Computed values

DFT (LDA) run on InGaSe2I2 [Cm] finished: lowest zone-center optical phonon frequency (negative if imaginary) = 25.91 cm^-1
DFT-PBEsol run on Mo4Nb2Ru [R3m, rhombohedral] finished: lowest zone-center optical phonon frequency (negative if imaginary) = 155.6 cm^-1, e-ph resistivity at 300 K (I ∥ ab) = 31.37 uOhm cm, c-axis electron-phonon resistivity at 300 K = 27.21 uOhm cm, λep = 0.589, mean free path of electrons at 300 K = 4.414 nm
hybrid DFT (HSE06) run on AgBr3ClRb2 [Amm2, orthorhombic] finished: lowest zone-center optical phonon frequency (negative if imaginary) = 45.47 cm^-1
DFT (r2SCAN) run on AgAu3Bi2 [I4/mmm, tetragonal] finished: lowest zone-center optical phonon frequency (negative if imaginary) = 15.85 cm^-1
r2SCAN+D3(BJ) run on BS [P-3m1, trigonal], lattice fixed to that of BSe finished: lowest zone-center optical phonon frequency (negative if imaginary) = 203.7 cm^-1
revPBE0 run on RbKBr2 [Fm-3m] finished: lowest zone-center optical phonon frequency (negative if imaginary) = 59.09 cm^-1
DFT (r2SCAN) run on BaGe2F6 [Immm] finished: lowest zone-center optical phonon frequency (negative if imaginary) = -117.2 cm^-1, ⟨ε∞⟩ = 2.803, isotropically averaged refractive index n(λ → ∞) = 1.674
AM05 run on α-Ti, biaxially strained by +2.4% in the (10-10) plane finished: lowest zone-center optical phonon frequency (negative if imaginary) = 120.9 cm^-1
DFT (r2SCAN) run on NbMoSi4 [C2/m], at 4.5 GPa finished: lowest zone-center optical phonon frequency (negative if imaginary) = 204.9 cm^-1
PET-OMat-S (machine-learned potential) run on ordered Cd0.25Hg0.75Te [I-42m, tetragonal], applied [001]–[110] shear of +4.5% finished: lowest zone-center optical phonon frequency (negative if imaginary) = 21.76 cm^-1
DFT (r2SCAN) run on AgB2CuS2Se2 [C2, monoclinic], biaxially strained by +0.8% in the (010) plane finished: lowest zone-center optical phonon frequency (negative if imaginary) = 39.96 cm^-1, ⟨ε∞⟩ = 8.030, isotropically averaged refractive index n(λ → ∞) = 2.834
PET-OMat-S (machine-learned potential) run on Al5P3Bi2 [R3m], on the lattice of Al5P3Sb2 finished: lowest zone-center optical phonon frequency (negative if imaginary) = 21.60 cm^-1
DFT-PBEsol run on Si6GeC5 [P31m], +4.5% shear strain between [1-100] and [0001] finished: lowest zone-center optical phonon frequency (negative if imaginary) = 175.2 cm^-1
DFT-PBEsol run on CaGeO5Zr [C2/c, monoclinic], biaxially strained by -0.8% in the (001) plane finished: lowest zone-center optical phonon frequency (negative if imaginary) = -48.45 cm^-1, ⟨ε∞⟩ = 3.955, isotropically averaged refractive index n(λ → ∞) = 1.989
PET-OMAD-S (machine-learned potential) run on AlBa2Ge [R3m, rhombohedral] finished: lowest zone-center optical phonon frequency (negative if imaginary) = -97.64 cm^-1
PET-MAD-S 1.6 (machine-learned potential) run on AlBN2 [P-4m2], -0.75% biaxial strain in the (110) plane finished: lowest zone-center optical phonon frequency (negative if imaginary) = 445.2 cm^-1, average κL at 300 K = 115.0 W m-1 K-1, lattice thermal conductivity perpendicular to the c axis at 300 K = 126.4 W m-1 K-1, phonon thermal conductivity along the c-axis at 300 K = 92.18 W m-1 K-1, isotropic average of the lattice thermal conductivity tensor at 300 K in the absence of isotopic disorder = 117.9 W m-1 K-1
DFT (r2SCAN) run on Se4Si3 [Pbam, orthorhombic], uniaxially strained by +0.8% along [010] finished: lowest zone-center optical phonon frequency (negative if imaginary) = 27.77 cm^-1
DFT (r2SCAN) run on P2PbRb4 [R-3m, rhombohedral] finished: lowest zone-center optical phonon frequency (negative if imaginary) = -168.0 cm^-1
DFT (r2SCAN) run on Cd6S5Se [R3m, rhombohedral] finished: lowest zone-center optical phonon frequency (negative if imaginary) = 23.72 cm^-1, average κL at 300 K = 7.436 W m-1 K-1, lattice thermal conductivity perpendicular to the c axis at 300 K = 7.865 W m-1 K-1, phonon thermal conductivity along the c-axis at 300 K = 6.577 W m-1 K-1, isotropic average of the lattice thermal conductivity tensor at 300 K in the absence of isotopic disorder = 7.680 W m-1 K-1
hybrid DFT (HSE06) run on BaIr2Ni [R3m, rhombohedral] finished: lowest zone-center optical phonon frequency (negative if imaginary) = 45.12 cm^-1
DFT-PBEsol run on AlB4N5 [I-4m2, tetragonal], at a pressure of 7.5 GPa finished: lowest zone-center optical phonon frequency (negative if imaginary) = 242.1 cm^-1, average κL at 300 K = 273.0 W m-1 K-1, lattice thermal conductivity perpendicular to the c axis at 300 K = 336.5 W m-1 K-1, isotropic average of the lattice thermal conductivity tensor at 300 K in the absence of isotopic disorder = 317.5 W m-1 K-1
DFT-PBEsol run on TaNbPt2Au8 [C2/m] finished: lowest zone-center optical phonon frequency (negative if imaginary) = 34.81 cm^-1
PET-MAD-S 1.6 (machine-learned potential) run on CaLiSr [P4/nmm, tetragonal] finished: lowest zone-center optical phonon frequency (negative if imaginary) = 64.00 cm^-1
PET-OMAD-S (machine-learned potential) run on AuGa6La [P4/mmm, tetragonal] finished: lowest zone-center optical phonon frequency (negative if imaginary) = 30.62 cm^-1